the third transition state in the aqueous cleavage of the Si-Ge bond of SiH(SiH3)2-GeH3 (a cluster model of SiGe) by OH⁻, 3 further explicit waters, etchant at 1 mol/L, associative path; at this point: H transfer
functional: B3LYP-D4/C-PCM
Si-Ge distance (bond to the leaving group): 4.062 Å
magnitude of the imaginary frequency: 1361 cm-1

the second transition state in the aqueous oxidation of the Si-Ge bond of Si(GeH3)(OH)2-GeH3 (a cluster model of SiGe) by peracetic acid with HF, 3 further explicit waters, etchant at 1 mol/L, its parts already together, multistep oxidation; at this point: Ge-O forms, Si-Ge breaks and O-O breaks
functional: B3LYP-D4/C-PCM
Si-Ge distance (bond to the leaving group): 2.461 Å
magnitude of the imaginary frequency: 372 cm-1

fourth transition state in the aqueous cleavage of the Si-Ge bond of Si(OSiH3)3-GeH3 (a cluster model of SiGe under its native oxide) by F⁻, 3 further explicit waters, etchant at 1 mol/L, associative path; at this point: H transfer
functional: B3LYP-D4/C-PCM
Si-Ge distance (bond to the leaving group): 4.137 Å
magnitude of the imaginary frequency: 1120 cm-1

third transition state in the aqueous cleavage of the Si-Ge bond of Si(GeH3)3-GeH3 (a cluster model of SiGe) by F⁻, 3 further explicit waters, etchant at 1 mol/L, associative path; at this point: Si-O forms and H transfer
functional: B3LYP-D4/C-PCM
Si-Ge distance (bond to the leaving group): 4.260 Å
magnitude of the imaginary frequency: 1298 cm-1
Si-O distance (forming bond): 1.951 Å
angle between the forming bond and the bond to the leaving group: 42 degrees